First-principles data

W2C (P-31m), W migration by the vacancy mechanism, self-diffusion, rich limits set by the pure elements or spontaneous vacancies, ignoring other compounds / PBEsol on r2SCAN geometries (remark: the same calculation in r2SCAN missed its lab check; diffusion in real samples may be far faster) / activation energy for diffusion including vacancy formation in the tungsten-rich limit: 4.62 eV / activation energy for diffusion including vacancy formation in the carbon-rich limit: 4.52 eV
molybdenum monophosphide (#187), molybdenum vacancy migration, self-diffusion, X-rich limits taken at the pure elements or where vacancies form spontaneously, without other compounds of the system / PBEsol on r2SCAN geometries (remark: the same calculation in r2SCAN missed its lab check; a structure wasn't relaxed in its final electronic state; a saddle isn't fully relaxed; diffusion in real samples may be far faster) / activation energy for diffusion including vacancy formation in the molybdenum-rich limit: 6.56 eV / activation energy for diffusion including vacancy formation in the phosphorus-rich limit: 5.03 eV
dititanium nitride (#136), cobalt diffusing by the vacancy mechanism, Ti sublattice, paired with V_Ti, rich limits at the elemental references or the onset of spontaneous vacancy formation, other compounds not considered / optB86b-vdW on r2SCAN geometries (remark: the same calculation in r2SCAN missed its lab check; diffusion in real samples may be far faster) / activation energy for diffusion including vacancy formation in the titanium-rich limit: 5.66 eV / activation energy for diffusion including vacancy formation in the nitrogen-rich limit: 3.48 eV
tantalum(III) nitride (#187), tungsten diffusing by the vacancy mechanism, Ta sublattice, paired with V_Ta, rich limits at the elemental references or the onset of spontaneous vacancy formation, other compounds not considered / PBEsol on r2SCAN geometries (remark: the same calculation in r2SCAN missed its lab check; diffusion in real samples may be far faster) / activation energy for diffusion including vacancy formation in the tantalum-rich limit: 7.34 eV / activation energy for diffusion including vacancy formation in the nitrogen-rich limit: 4.67 eV
hafnium(III) nitride (#225), zinc diffusing by the vacancy mechanism, N sublattice, paired with V_N, rich limits at the elemental references or the onset of spontaneous vacancy formation, other compounds not considered / RPBE on r2SCAN geometries (remark: the same calculation in r2SCAN missed its lab check; diffusion in real samples may be far faster) / activation energy for diffusion including vacancy formation in the hafnium-rich limit: 3.04 eV / activation energy for diffusion including vacancy formation in the nitrogen-rich limit: 3.81 eV
niobium(III) nitride (#187), aluminum diffusing by the vacancy mechanism, Nb sublattice, paired with V_Nb, rich limits at the elemental references or the onset of spontaneous vacancy formation, other compounds not considered / r2SCAN meta-GGA (remark: this method missed its lab check; diffusion in real samples may be far faster) / activation energy for diffusion including vacancy formation in the niobium-rich limit: 5.69 eV / activation energy for diffusion including vacancy formation in the nitrogen-rich limit: 3.03 eV
rhenium (#194), rhenium vacancy migration, diffusion of the material's own atoms / RPBE on r2SCAN geometries / diffusion activation energy at the equilibrium vacancy concentration: 4.74 eV
zirconium boride (#191), copper diffusing by the vacancy mechanism, Zr sublattice, paired with V_Zr, rich limits at the elemental references or the onset of spontaneous vacancy formation, other compounds not considered / RPBE on r2SCAN geometries (remark: the same calculation in r2SCAN missed its lab check; may not be converged with the cell's size; an upper bound; diffusion in real samples may be far faster) / activation energy for diffusion including vacancy formation in the zirconium-rich limit: 9.15 eV / activation energy for diffusion including vacancy formation in the boron-rich limit: 6.17 eV
tantalum heminitride (#162), cobalt diffusing by the vacancy mechanism, Ta sublattice, paired with V_Ta, rich limits at the elemental references or the onset of spontaneous vacancy formation, other compounds not considered / r2SCAN meta-GGA (remark: this method missed its lab check; a lower path may be missing; diffusion in real samples may be far faster) / activation energy for diffusion including vacancy formation in the tantalum-rich limit: 5.43 eV / activation energy for diffusion including vacancy formation in the nitrogen-rich limit: 3.89 eV
NiSi (Pnma), Pd migration by the vacancy mechanism, on Si's site, paired with a vacancy of Si, axes b < a < c, rich limits set by the pure elements or spontaneous vacancies, ignoring other compounds / PBEsol on r2SCAN geometries (remark: the same calculation in r2SCAN missed its lab check; may not be converged with the cell's size; an upper bound; diffusion in real samples may be far faster) / activation energy for diffusion including vacancy formation in the nickel-rich limit: 2.17 eV / activation energy for diffusion including vacancy formation in the silicon-rich limit: 3.35 eV
niobium subnitride (#162), niobium vacancy migration, self-diffusion, X-rich limits taken at the pure elements or where vacancies form spontaneously, without other compounds of the system / RPBE on r2SCAN geometries (remark: the same calculation in r2SCAN missed its lab check; diffusion in real samples may be far faster) / activation energy for diffusion including vacancy formation in the niobium-rich limit: 5.66 eV / activation energy for diffusion including vacancy formation in the nitrogen-rich limit: 4.44 eV
moly disilicide (#139), molybdenum vacancy migration, self-diffusion, X-rich limits taken at the pure elements or where vacancies form spontaneously, without other compounds of the system / r2SCAN meta-GGA (remark: this method missed its lab check; may not be converged with the cell's size; a structure wasn't relaxed in its final electronic state; diffusion in real samples may be far faster) / activation energy for diffusion including vacancy formation in the molybdenum-rich limit: 10.47 eV / activation energy for diffusion including vacancy formation in the silicon-rich limit: 9.06 eV
Ti5Si3 (P63/mcm), Na migration by the vacancy mechanism, on Ti's site, paired with a vacancy of Ti, rich limits set by the pure elements or spontaneous vacancies, ignoring other compounds / RPBE on r2SCAN geometries (remark: the same calculation in r2SCAN missed its lab check; diffusion in real samples may be far faster) / activation energy for diffusion including vacancy formation in the titanium-rich limit: 5.08 eV / activation energy for diffusion including vacancy formation in the silicon-rich limit: 3.88 eV
tungsten silicide (#139), nickel diffusing by the vacancy mechanism, W sublattice, paired with V_W, rich limits at the elemental references or the onset of spontaneous vacancy formation, other compounds not considered / RPBE on r2SCAN geometries (remark: the same calculation in r2SCAN missed its lab check; may not be converged with the cell's size; an upper bound; diffusion in real samples may be far faster) / activation energy for diffusion including vacancy formation in the tungsten-rich limit: 8.88 eV / activation energy for diffusion including vacancy formation in the silicon-rich limit: 7.97 eV
copper (#225), titanium diffusing by the vacancy mechanism, replacing copper, with a copper-site vacancy as its partner / optB86b-vdW on r2SCAN geometries (remark: the same calculation in r2SCAN missed its lab check on differences between solutes) / diffusion activation energy at the equilibrium vacancy concentration: 1.77 eV / activation energy of diffusion at a fixed vacancy concentration: 0.63 eV
Nb₄N₃ (#139), cobalt diffusing by the vacancy mechanism, Nb sublattice, paired with V_Nb, rich limits at the elemental references or the onset of spontaneous vacancy formation, other compounds not considered / PBEsol on r2SCAN geometries (remark: the same calculation in r2SCAN missed its lab check; a lower path may be missing; diffusion in real samples may be far faster) / activation energy for diffusion including vacancy formation in the niobium-rich limit: 4.98 eV / activation energy for diffusion including vacancy formation in the nitrogen-rich limit: 2.95 eV
MoN (Pnma), Si migration by the vacancy mechanism, on Mo's site, paired with a vacancy of Mo, axes b < c < a, rich limits set by the pure elements or spontaneous vacancies, ignoring other compounds / optB86b-vdW on r2SCAN geometries (remark: the same calculation in r2SCAN missed its lab check; the perfect host can distort, which makes this less sure; a structure wasn't relaxed in its final electronic state; may not be converged with the cell's size; diffusion in real samples may be far faster) / activation energy for diffusion including vacancy formation in the molybdenum-rich limit: 3.25 eV / activation energy for diffusion including vacancy formation in the nitrogen-rich limit: 2.17 eV
Ti₂CN (#141), molybdenum diffusing by the vacancy mechanism, atomically ordered alloy, impurity substituting for titanium and paired with a vacant titanium site / RPBE on r2SCAN geometries (remark: the same calculation in r2SCAN missed its lab check; diffusion in real samples may be far faster) / Q with thermal equilibrium vacancies (relative to bulk Ti): 9.26 eV
TaSi2 (P6222), Cu migration by the vacancy mechanism, on Si's site, paired with a vacancy of Si, rich limits set by the pure elements or spontaneous vacancies, ignoring other compounds / optB86b-vdW on r2SCAN geometries (remark: the same calculation in r2SCAN missed its lab check; diffusion in real samples may be far faster) / activation energy for diffusion including vacancy formation in the tantalum-rich limit: 2.39 eV / activation energy for diffusion including vacancy formation in the silicon-rich limit: 3.07 eV
tungsten monocarbide (#187), ruthenium diffusing by the vacancy mechanism, C sublattice, paired with V_C, rich limits at the elemental references or the onset of spontaneous vacancy formation, other compounds not considered / RPBE on r2SCAN geometries (remark: the same calculation in r2SCAN missed its lab check; an upper bound; diffusion in real samples may be far faster) / activation energy for diffusion including vacancy formation in the tungsten-rich limit: 4.24 eV / activation energy for diffusion including vacancy formation in the carbon-rich limit: 4.64 eV
tantalum(IV) carbide (#225), aluminum diffusing by the vacancy mechanism, C sublattice, paired with V_C, rich limits at the elemental references or the onset of spontaneous vacancy formation, other compounds not considered / PBEsol on r2SCAN geometries (remark: the same calculation in r2SCAN missed its lab check; diffusion in real samples may be far faster) / activation energy for diffusion including vacancy formation in the tantalum-rich limit: 2.24 eV / activation energy for diffusion including vacancy formation in the carbon-rich limit: 2.67 eV
scandium trialuminide (#221), titanium diffusing by the vacancy mechanism, Al sublattice, paired with V_Al, rich limits at the elemental references or the onset of spontaneous vacancy formation, other compounds not considered / optB86b-vdW on r2SCAN geometries (remark: the same calculation in r2SCAN missed its lab check; an upper bound; diffusion in real samples may be far faster) / activation energy for diffusion including vacancy formation in the aluminum-rich limit: 2.54 eV / activation energy for diffusion including vacancy formation in the scandium-rich limit: 1.90 eV
ruthenium monoaluminide (#221), manganese diffusing by the vacancy mechanism, Al sublattice, paired with V_Al, rich limits at the elemental references or the onset of spontaneous vacancy formation, other compounds not considered / r2SCAN meta-GGA (remark: this method missed its lab check; the vacancy wasn't relaxed in its final electronic state; diffusion in real samples may be far faster) / activation energy for diffusion including vacancy formation in the ruthenium-rich limit: 6.51 eV / activation energy for diffusion including vacancy formation in the aluminum-rich limit: 7.93 eV
zirconium(III) nitride (#225), molybdenum diffusing by the vacancy mechanism, Zr sublattice, paired with V_Zr, rich limits at the elemental references or the onset of spontaneous vacancy formation, other compounds not considered / RPBE on r2SCAN geometries (remark: the same calculation in r2SCAN missed its lab check; diffusion in real samples may be far faster) / activation energy for diffusion including vacancy formation in the zirconium-rich limit: 5.48 eV / activation energy for diffusion including vacancy formation in the nitrogen-rich limit: 3.51 eV